First-principles data

Formula  System  Method  Remark  Isotropic ¹⁷O hyperfine constant a_iso [MHz]  ¹⁷O hyperfine coupling Axx (smallest-magnitude principal value) [MHz]  Principal value of A(¹⁷O) with the second-largest magnitude [MHz]  Largest-magnitude principal value of the ¹⁷O hyperfine tensor [MHz]
amorphous InGaZnO4 of low density (4.75 g/cm³)  O atom (neighbours Ga at 1.89 Å (which has 4 O), In at 2.10 Å (5 O), In at 2.11 Å (4 O); 3.02 Å from the defect) at an O vacancy (charge +1; the missing O was bonded to 1 In and 2 Ga; nearest metals In at 1.8 Å, Ga at 1.8 Å, Ga at 2.8 Å, Ga at 3.2 Å and Zn at 3.6 Å)  r²SCAN  not checked against measurements; a learned potential made the glass; this form is never the stable one in HSE06  -80.0  -69.0  -70.0  -101